Calculations on K3La3CeSe8 [R-3m] with r2SCAN+rVV10 yield a mean Bader charge (K) of 0.81 e, a mean Bader charge (La) of 1.86 e, a mean Bader charge (Ce) of 1.86 e and a mean Bader charge (Se) of -1.23 e.
With r2SCAN, we obtain for Mn3RhSe6 [R3] a mean Bader charge (Mn) of 1.18 e, a mean Bader charge (Rh) of 0.38 e and a mean Bader charge (Se) of -0.65 e.